Calculated properties

formula  system  method  remark  log10 of the net rate per site in s⁻¹ at 150 °C, ignoring competing reactions  log10 of the net rate per site in s⁻¹ at 250 °C, ignoring competing reactions  log10 of the net rate per site in s⁻¹ at 350 °C, ignoring competing reactions
a-SiO2 with an OH site density of 4.1 sites/nm²  reaction [C2H3O2]* + Ru(EtCp)(dmpd) → dmpd* + [C2H3O2]Ru(EtCp)* (Ru(EtCp)(dmpd) = (2,4-dimethylpentadienyl)(ethylcyclopentadienyl)ruthenium) at a full inhibitor layer of acetic acid (bound by AcOH + OH* → C2H3O2* + H2O; 3.4 per nm²), 1.45 nm² slab cell, gas phase at 10 Pa  transition-state theory on r2SCAN+rVV10  not checked against measurements; a higher saddle may lie on the way; crowded by its periodic images; from a constrained structure, not a true saddle; one patch of a glass that a learned potential made; the slab has a lower form; with estimated vibrations  -29.1  -23.9  -20.3